Calculations on Al on Nb's site at the 1/2⟨111⟩ screw dislocation in niobium metal (Im-3m) (Burgers vector 1/2⟨111⟩, line along ⟨111⟩, one defect per 8.5 Å of line) with DFT-PBEsol yield a shortest interatomic distance to Al in the bulk crystal of 2.83 Å and a q_Löwdin(Al), bulk of -0.59 e. With LAK on r²SCAN geometries, we obtain for an O atom (bonded to 4 In at 2.09 to 2.64 Å) in amorphous In-Ga oxide (In:Ga = 3:1) (defect-free, quenched sample 7) (remark: such values missed their lab check; a learned potential made the glass) a C_Q (e²qQ/h) of ¹⁷O of 2.95 MHz. With rev-vdW-DF2//r²SCAN+rVV10, we obtain for the reaction O-GaMe2* + glycol → O-GaMe(OCH2CH2OH)* + CH4 (co-reactant's ligand exchange; following O-H* + GaMe3 → O-GaMe2* + CH4; the grafted Ga is bonded to one O and one OH of the surface) on α-cristobalite SiO2(101) surface with 4.9 single silanol groups/nm² (1.63 nm² cell) (remark: not checked against measurements; includes a rearrangement of the surface) a binding energy of the reactant to the surface (negative if bound) of -1.19 eV. Calculations on the reaction SiHCl3* → SiCl3* + H* on Si-terminated tetragonal WSi2(112) precovered with 9.6 CO per nm² (1.24 nm² cell) with rev-vdW-DF2 (remark: this method missed its lab check on clean surfaces' barriers; the layer has a lower arrangement that the search missed; the barrier may be far too high, as the path may not begin at the reactant's lowest pose; the saddle has no imaginary mode on a rigid slab; a structure isn't fully relaxed; the surface itself rearranges; counts from the reactant's rearranged layer; the top may be too high, as its layer is in a higher form than the reactant's; the search may have missed a lower arrangement of the layer; may include a further rebuilding of the surface; the layer is metastable; the saddle is mainly another motion than the bond's breaking) yield a transition-state energy relative to the gas-phase reactant of 1.14 eV and a difference in gas-referenced transition-state energy between the covered and clean surfaces (covered − clean) of 1.08 eV. Calculations on C on the Si site paired with substitutional Ti on the Si site in 4H-silicon carbide (P63mc) (4H polytype, charge -1, spin 1/2, on the quasi-cubic site of Si and the quasi-cubic site of Si, about C1 symmetry, nucleus: C with 4 C at 1.60 to 1.68 Å, part of the defect, 3.1 Å from the atom with the most spin) with PBEsol on HSE06 geometries yield an A_iso(¹³C) of 121 MHz, a dipolar part of the ¹³C hyperfine interaction, (A∥ − A_iso)/2 of 1.50 MHz and a net spin within the atom's Voronoi cell of 0.032 electrons. Calculations on P on Se's site in MgZn3Se4 (P-43m) (an ordered alloy) with DD-RSH-CAM yield a nearest-neighbour distance dNN of P (neighbour: Zn), charge 0 of 2.37 Å, a Δr(P) from the lattice site, q = 0 of 0.18 Å, a nearest-neighbour distance dNN of P (neighbour: Zn), charge -1 of 2.31 Å and a Δr(P) from the lattice site, q = -1 of 0.03 Å. Calculations on a Si atom (bonded to 3 H, and to O of the surface) of intact adsorbed SiH3Cl on hydroxylated (-111) face of monoclinic-phase HfO2 bearing 2.3 terminal and 2.3 bridging OH groups per square nanometer (coverage 0.76 per nm²) with PBEsol ΔSCF on r²SCAN+rVV10 geometries (remark: not checked against measurements; partly dissociated, with a bond stretched by over 18%; at best metastable, as a reacted form is lower) yield a chemical shift of the silicon 2p3/2 binding energy relative to silicon bound to 3 H and Cl in SiH3Cl vapour of -1.87 eV. Calculations on In at the Σ7 (321)[-111] symmetric tilt grain boundary in fcc Cu (one solute atom per 0.96 nm²) with DFT-r2SCAN (remark: not checked against measurements) yield a ΔE_seg,FS from substitutional bulk Cu, solute in as-cleaved position, negative if bound of -1.20 eV. Calculations on an Ga3≡As• dangling bond near the HfO2/GaAs(110) interface (1.2 Å into the GaAs from interface 2, the lower (110) face of GaAs against HfO2, total charge 0, reaction: As-H → bare As + H in a nearby bond) with HISS (remark: one path at one site in one model; the bonds that change differ from those named; not checked against measurements) yield an activation barrier in the forward direction of 1.66 eV, an activation energy for the reverse reaction, Ea,r of 1.66 eV and an energy of reaction (final minus initial state) of -0.01 eV. With DFT-HSE06, we obtain for Ru on In's site in bixbyite In2O3 (Ia-3) (charge +1, spin 1, on the In site with 6 O at a mean 2.18 Å, about Ci symmetry, nucleus: In with 6 O at 2.12 to 2.22 Å, 3.83 Å from the atom with the most spin, mean of 2 alike) (remark: the isotropic part lacks core polarization) a Fermi contact hyperfine parameter a of ¹¹⁵In of 3.86 MHz and a ¹¹⁵In anisotropic HF coupling A_aniso (A∥ = A_iso + 2A_aniso) of 0.41 MHz. Calculations on a free-standing 1.84 nm thick (001) film of palladium monosilicide (Pnma) (24 atomic layers, both faces Si-terminated and cut 0.73 Å above the next Pd layer, 300 K, current along [100]) with RPBE on rescaled r²SCAN geometries (remark: not checked against measurements) yield a ballistic conductance normalised to width of 10.0 G₀/nm, a ballistic conductance per unit cross-sectional area of 0.417 ×10¹⁵ S/m², a (G_bal/A)/(G_bal/A)_bulk of 0.719 and a conductivity ratio σ/σ_bulk assuming equal, constant relaxation times of 0.572. Calculations on dissolved Pd in molybdenum phosphide (P-6m2) (rich limits set by the pure elements or spontaneous vacancies, ignoring other compounds) with PBEsol on r²SCAN geometries (remark: the same calculation in r2SCAN missed its lab check) yield an activation energy for P-vacancy-mediated diffusion at equilibrium under Mo-rich conditions, referenced to the most stable site of 3.37 eV and a Q (V_P mechanism, equilibrium, P-rich, from the most stable site) of 7.94 eV. With DFT-r2SCAN, we obtain for an excess chlorine atom in a-Ta50Si20N30 (mean over cells, at the highest saddle of the easiest endless path) (remark: a learned potential made the glass) a chlorine–host closest-approach distance of 2.33 Å and a CN of Cl of 6. Calculations on the reaction Mo(C6H6)2* → Mo(cyclo[CCHCHCHCHCH])(C6H6)* + H* on the (321) surface of Mo precovered with 6.6 CO per square nanometre (1.67 nm² cell) with RPBE//rev-vdW-DF2 (remark: it binds differently on the clean surface) yield a difference in gas-referenced transition-state energy between the covered and clean surfaces (covered − clean) of 2.90 eV. Calculations on a wurtzite Al0.67Sc0.33N(0001) film sandwiched between two Pt(111) electrodes under short-circuit boundary conditions (8 cation planes thick, ordered alloy with zigzag chains of the rarer cation, fcc Pt strained to fit the film, abrupt single-domain model, with Ta in place of the metal of the electrode's first plane at its top interface, polarized toward the top interface, planes counted from the interface that the polarization points away from) with r²SCAN+rVV10 (remark: not checked against measurements; an electrode reconstructed) yield a mean net Bader charge on the cations of cation layer 7 of 2.23 e and a mean net Bader charge on the cations of cation layer 8 of 2.04 e. With harmonic transition-state theory on optB88-vdW//rev-vdW-DF2, we obtain for the reaction Ru(hfac)2(CO)2* → Ru(CF3C(O)CC(CF3)O)(hfac)(CO)2* + H* on Ru(0001) precovered with 3.8 NH per nm² (1.59 nm² cell, hfac: hexafluoroacetylacetonate) (remark: the same calculation in rev-vdW-DF2 missed its lab check on clean surfaces' barriers; any barrier to entering the layer is left out; may be too fast, as any rise to the separated fragments isn't counted) a log10 of the reactive uptake coefficient at 300 °C, excluding site blocking by the layer of 0.0. With DD-PBE0 on HSE06 geometries, we obtain for O on N's site next to Y on Al's site in wurtzite AlN (P63mc) (charge 0, spin 1/2, about C1 symmetry, nucleus: Al with 4 N at 1.85 to 1.90 Å, 5.37 Å from the atom with the most spin) (remark: this charge is never the stable one; the isotropic part lacks core polarization) an isotropic ²⁷Al HFCC of 14.2 MHz and an axial part b of the aluminum-27 hyperfine interaction (A∥ = A_iso + 2b) of 0.74 MHz. Calculations on B trapped at a vacancy of O in IrO2 (P42/mnm) (B next to 3 O, host Ir displaced off the lattice sites) with r²SCAN+rVV10 on rescaled r²SCAN geometries (remark: not checked against measurements) yield a binding energy of interstitial boron to the vacancy excluding ZPE (positive for attraction) of 0.65 eV and a trapping energy of interstitial boron at the vacancy (positive if trapping is favourable, including r2SCAN zero-point energy) of 0.67 eV. With HISS, we obtain for Zn on Y's site in cubic Y2O3 (Ia-3) (on the Y site with 6 O neighbours at a mean 2.28 Å, net spin 2 μB at charge +1 and 1 μB at charge 0) (remark: the same atoms are lower as another defect; the host also self-traps holes; such barriers missed their lab check, and real ones can be far lower) a nonradiative hole capture barrier in the Marcus approximation, charge state 0 before capture of 0.00 eV. With RPBE//rev-vdW-DF2, we obtain for SiH2Cl2 at Ni-terminated Ni2Si(100) (δ phase, b < a < c axis convention) precovered by 13.4 Si per nm² (1.05 nm² cell) (remark: the same calculation in rev-vdW-DF2 missed its lab check on clean surfaces) an adsorbate binding energy (negative = attractive) of 0.25 eV. With r²SCAN+rVV10, we obtain for one Nb atom on free-standing monolayer 1T-PtSe2 with one Pt vacancy (where it lands from above) (remark: this method missed its lab check) a z (mid-plane of the sheet = 0) of 2.41 Å. Calculations on the reaction Sn* + F* + Hdmae(g) → Sn(dmae)* + HF(g) (dmae = 2-dimethylaminoethoxide) at a top Sn atom (originally bonded to 6 F) on SnF4(001) surface (1.65 nm² cell) with ωB97M-V//r²SCAN+rVV10 (remark: not checked against measurements) yield a reaction energy of the ligand uptake step of -1.48 eV. With DFT-HSE06, we obtain for an oxygen vacancy with H added, close to the interface between Al2O3 and Ga-terminated GaAs(001) (0.1 Å into the amorphous Al2O3 from interface 1, the upper cation-terminated (001) face of GaAs against Al2O3) (remark: one site in one model) a spin-only total magnetic moment of the supercell, charge state -1 of 0.00 μ_B, a closest-neighbor bond length of the H atom, to Al, charge state -1 of 1.699 Å and an IAO charge on the hydrogen atom (q = -1) of -0.18 e. Calculations on substitutional Be on the Ga site paired with substitutional Zn on the Ga site in β-gallia (in its lowest form at each charge) with DD-r²SCAN (remark: the supercell may bias an open shell's anisotropy; not checked against measurements) yield a minimum principal component of the elastic dipole tensor, charge state -1, Fermi level at the valence band maximum (positive for expansion) of -5.4 eV, a middle of the three eigenvalues of the elastic dipole P, charge state q = -1, Fermi level pinned at the VBM, P > 0 for expansion of -4.5 eV and an elastic dipole tensor, max. principal value (q = -1, EF at VBM, > 0 for expansion) of -1.1 eV. With r²SCAN ΔSCF on r²SCAN+rVV10 geometries, we obtain for a C atom (in CH2O; bonded to 2 H and O, and to Pt of the surface) of the adsorbed product of the step OMe* → H2C=O* + H* (earlier: OMe is adsorbed alone) on clean Pt(111) surface (coverage 0.94 per nm²) (remark: not checked against measurements; the program warned about the relaxation's electronic state; the product may have lower forms) a core-level C 1s binding-energy shift (relative to C bonded to 3 H and O in gaseous MeOH, after adding the adsorbate-free surface's work function) of -2.18 eV, an initial-state part of the C 1s shift (relative to C bonded to 3 H and O in gaseous MeOH, after adding the adsorbate-free surface's work function) of 1.91 eV and a final-state (screening) part of the C 1s shift (relative to C bonded to 3 H and O in gaseous MeOH, after adding the adsorbate-free surface's work function) of -4.09 eV. Calculations on the Al-precovered Ir(211) slab (4.4 Al atoms/nm²) with adsorbed Ir(acac)3 (1.82 nm² cell, acac: acetylacetonate) with rev-vdW-DF2 yield a longest C-O bond length in the adsorbate of 1.45 Å. With optB86b-vdW on r²SCAN geometries, we obtain for substitutional Mn on the B site in zirconium diboride (P6/mmm) (rich limits set by the pure elements or spontaneous vacancies, ignoring other compounds) (remark: not checked against measurements; may not be converged with the cell's size) a solution energy of Mn under Zr-rich conditions, relative to bulk Mn of 3.21 eV and a solution energy of Mn under B-rich conditions, relative to bulk Mn of 4.79 eV. Calculations on the recoil ejection of Al from the surface of (111) surface of aluminum, initially bare, with 10.9 oxygen atoms added per square nanometer (kick along the outward normal to the Al atom, which has 9 Al-Al and 3 Al-O bonds to the surface and lies 0.68 Å below the highest atom, 0.83 nm² cell at 0 K) with r²SCAN+rVV10 on r²SCAN geometries (remark: the same calculation in r2SCAN missed its lab check on differences between elements' cohesive energies) yield a neutral Al removal energy at frozen geometry of 8.22 eV. Calculations on the Si-N bond-breaking reaction in wet etching of silicon nitride by aqueous F⁻ (cluster model Si(OH)3-NHSi(NH2)3) (3 further explicit waters, etchant at 1 mol/L, associative path) with B3LYP-D4/C-PCM (remark: this method missed its lab check; ωB97M-V's Si-N barriers are far below those from measured etch rates) yield a Gibbs energy change at 25 °C on going from the structure at the foot of the ωB97M-V barrier to the one at its top of 84.1 kJ mol⁻¹. Calculations on Ni on In's site at the In core of the 30° Shockley partial in indium(III) phosphide (F-43m) (Burgers vector 1/6⟨112⟩, line along ⟨110⟩, glide plane (111), core structure: glide set, with its core atoms paired along the line, one defect per 16.7 Å of line) with DFT-r2SCAN (remark: this method missed its lab check in Si) yield a binding energy to the dislocation, positive if they attract, Fermi level 65% of the way up the gap, charge 0 at the core and -1 in the bulk of 0.76 eV and a binding energy to the dislocation in charge state 0 (positive = attractive) of 1.03 eV. With r²SCAN on HSE06 geometries, we obtain for substitutional C on the Al site paired with substitutional Zr on the Al site in sapphire (aluminium oxide) (charge +1, spin 1/2, about C3 symmetry) (remark: this charge is never the stable one) a total spin population on the Al atoms of 0.04 electrons, a total spin population on the C atoms of 0.68 electrons, a total spin population on the O atoms of 0.27 electrons and a total spin population on the Zr atoms of 0.01 electrons. With DFT-r2SCAN, we obtain for vacancy-mediated migration of Bi in vanadium aluminum carbide (P63/mmc) (on Al's site, paired with a vacancy of Al) a magnetic moment of Bi in the lowest-energy state of 0 μ_B, a relaxation volume Ω_rel of the lowest-energy state of 6.8 Å³, a closest Bi-V contact in the lowest-energy structure of 2.69 Å and a closest Bi-Al contact in the lowest-energy structure of 2.91 Å.